Simulation summary

crystal & system & theory & remark & result \\
\hline
single Br atom on a freestanding h-BN monolayer with one N vacancy & penetration transition state, optimized defect has two distinct faces, one denoted upper & r2SCAN+rVV10 & - & highest harmonic vibrational frequency of the guest (sheet fixed) 352 cm-1; 2nd highest harmonic wavenumber of the guest with the sheet frozen 313 cm-1; harmonic wavenumber of the guest with the sheet held still (3rd highest mode, negative if imaginary) -100 cm-1 \\
one Kr atom on free-standing graphene with a six-atom hole (one ring) & at the TS for diffusion through the layer & r2SCAN+rVV10 & - & highest harmonic vibrational frequency of the guest (sheet fixed) 108 cm-1; 2nd highest harmonic wavenumber of the guest with the sheet frozen 106 cm-1 \\
isolated P atom on suspended pristine monolayer h-BN & landing-site geometry & r2SCAN+rVV10 & within the noise & highest harmonic vibrational frequency of the guest (sheet fixed) 60 cm-1; 2nd highest harmonic wavenumber of the guest with the sheet frozen 32 cm-1; 3rd highest harmonic vibrational frequency of the guest (sheet fixed) 20 cm-1 \\
one H2S molecule on free-standing graphene with a six-atom hole (one ring) whose 6 rim atoms are replaced by O & at the transition state for passing through & r2SCAN+rVV10 & - & harmonic frequency of the guest's 7th highest mode (frozen sheet) 123 cm-1; magnitude of the imaginary frequency along the path for a fixed sheet 132 cm-1 \\